First-principles data

Formula	Symmetry	Functional	Directionally averaged hole effective mass (harmonic mean) [mₑ]
CsPbClBr₂	P4/mmm, tetragonal	DFT-r2SCAN	0.199